Simulation summary

formula	symmetry	case	method	remark	result
SrPt2GaAl	I-4m2	Ir substituting for Pt, 1 in 10	r²SCAN	-	lattice parameter along the a axis 4.220 Å; unit-cell edge length c 11.14 Å; average nearest-neighbor distance at the 5-coordinate dopant site 2.535 Å; ΔV/V (per-atom volumes) -0.441 %
Zr2TiCo2Si3	No. 36	-	HSE12s	-	volume 15 A^3/atom
LaY4Au5	-	film, in (110) orientation,, roughly 10 angstroms thick	HSEsol	doubtful	density of states within about 0.2 eV of the Fermi energy 0.732 states/eV per atom
MgV2O4	No. 156	Sn_V (site 6 of 6), substitution level 1/12	r²SCAN+rVV10	-	substitution energy 3.2 eV
La2PbI2	No. 164	2D slab, layer count 3	HISS+SOC	-	E_vac − E_VBM 4.3 eV
cesium tetrafluoroantimonate	No. 5	-	r²SCAN	-	electron effective mass 1.27 m_e
Co4Ni	No. 87	-	EAM (force field)	-	shear modulus (VRH average) 65.42 GPa; VRH-averaged elastic modulus E 174.8 GPa; C11 246.6 GPa; C12 129.8 GPa; C13 155.4 GPa; C33 220.5 GPa
ScAgF4	No. 14	-	HISS	-	calculated electronic band gap 5.2 eV
Cr3Mn4	No. 139	(0 0 1) face, 9.7 Å slab	r²SCAN	-	WF 4.2 eV
Ag3PTe4	No. 31	(1 1 0) face, 11.3 Å slab	GAM	doubtful: it includes the strain energy of another functional's geometry	E_surf 0.1 J/m2
InAl4N5	No. 44	Al_i^{0}, supercell size: 50 atoms, reference: pure elements	PET-OMat-S+D3(BJ) (machine-learned potential)	-	E_form 4.2 eV
ZrNbN	No. 129	(1 0 1) face, 9.1 Å slab	HSE12s	doubtful: it includes the strain energy of another functional's geometry	E_surf 2.7 J/m2
Mo4Pd7Pt	No. 5	-	vdW-DF-C09	-	density of states within about 0.4 eV of the Fermi energy 0.669 states/eV per atom
IrPt8	No. 139	(1 1 0) face, 5.9 Å slab	GGA-PBEsol	-	WF 5.8 eV
PtSnMoS6	No. 149	2D slab, layer count 2	HLE17	-	calculated electronic band gap 0.3 eV
Mg6Ga5N	R-3c	-	r²SCAN+SOC	-	density of states within about 0.4 eV of the Fermi energy 0.253 states/eV per atom
Sr3Fe2GaO9	No. 164	V_Sr^{0} (site 1 of 2), supercell size: 45 atoms	GGA-PBEsol	-	density of states within about 0.4 eV of the Fermi energy 0.271 states/eV per atom; spin polarization near the Fermi level -27.65 %; total magnetic moment per cell 18.86 μ_B; largest on-site spin moment 2.318 μ_B
GeSi6C6Sn	No. 8	Li_i^{0}, supercell size: 42 atoms	HSE	-	density of states within about 0.4 eV of the Fermi energy 0.093 states/eV per atom
Ni5SnGe	No. 123	Sb_Ge, substitution level 1/4	GGA-PBEsol	-	substitution energy 0.8 eV
Ba2NiB2O6	No. 12	(0 1 0) face, 7.9 Å slab	HSE	-	magnetic moment 0.2 μB per atom
CaNbSn	No. 139	-	HISS	-	calculated electronic band gap 0.0 eV
Fe4Pt3Ni	No. 123	-	GGA-PBEsol	-	K0 227 GPa
Li8PtO6	R-3	N substituting for O, 4.17% N	TPSSh	-	calculated widest band gap in the vicinity of the Fermi level 1.757 eV; calculated ε(lowest unoccupied) − ε(highest occupied) 1.757 eV; total magnetic moment per cell 1 μ_B; largest on-site spin moment 0.506 μ_B
NbNi2	No. 139	(0 0 1) face, 11.7 Å slab	r²SCAN	-	E_surf 2.6 J/m2
Al6PAs5	No. 146	-	GFN1-xTB (tight binding)	-	volume 22 A^3/atom
Ba3Ta2O8	No. 166	Ti_Ta, substitution level 1/4	PBEsol+SOC	-	total magnetic moment per cell 0.999 μ_B; largest on-site spin moment 0.277 μ_B; magnitude of the largest atomic orbital magnetic moment 0.050 μ_B
BeGeN2	No. 33	(0 1 0) face, 5.9 Å slab	SevenNet-l3i5 (machine-learned potential)	-	E_surf 1.9 J/m2
Ta2Cr3Fe	No. 166	-	MS1	doubtful: it includes the strain energy of another functional's geometry	heat of formation 0.0 eV/atom
LuTaN2O	Fmmm	-	GGA-PBEsol	-	volume 12 A^3/atom
Ti3Ga2N	No. 213	-	MN15-L	-	density of states within about 0.4 eV of the Fermi energy 0.655 states/eV per atom
ScTaAl4	F-43m	-	r²SCAN+rVV10+SOC	-	density of states within about 0.4 eV of the Fermi energy 0.270 states/eV per atom
Ti2NbZn3	P4/mmm	-	MS0	doubtful: it includes the strain energy of another functional's geometry	heat of formation -0.2 eV/atom